Simulation summary

1. a-Ta0.9Ge0.1O2.45 on top of Si: dielectric-dependent PBE0 (remark: a learned potential made the glass; this method failed its lab check) calculated insulator bandgap E_g 5.770 eV
2. AuAl2/3C-SiC(001) stack: r2SCAN with HSE06 band edges (remark: this method failed its lab check) φ_Bn 0.60 eV, φ_Bp 1.62 eV